{"formula": "Cu at the Σ3 (111)[1-10] STGB of Mo (bcc)", "case": "substitutional (Mo replaced), solute loading 5.82 atoms per nm²", "xc": "r²SCAN + Landauer transport", "remark": "this method missed its lab check on pure metals' clean boundaries; may not be converged", "specific resistance added to the clean boundary's [fΩ m²]": -0.156, "specific resistance [fΩ m²]": 0.630, "mean electron reflection probability [%]": 43.3, "Landauer conductance per area [×10¹⁵ S/m²]": 0.6874}
{"formula": "Ta-decorated Σ5 (210)[001] symmetric tilt GB in face-centred cubic Cu", "case": "substitutional (Cu replaced), solute loading 1.17 atoms per nm²", "xc": "PBEsol + Landauer transport", "remark": "the same calculation in r2SCAN missed its lab check on pure metals' clean boundaries; may not be converged", "specific resistance added to the clean boundary's [fΩ m²]": 0.259, "specific resistance [fΩ m²]": 0.398, "mean electron reflection probability [%]": 31.6, "Landauer conductance per area [×10¹⁵ S/m²]": 0.7934}